{"compound": "Pt4NiRh3Ag", "space_group": "Fmm2", "method": "r2SCAN+rVV10", "remark": "doubtful: it includes the strain energy of another functional's geometry", "energy of mixing from AgRh3Pt5 and AgRh3Ni5 in the Fmm2 structure [meV/atom]": -27.94}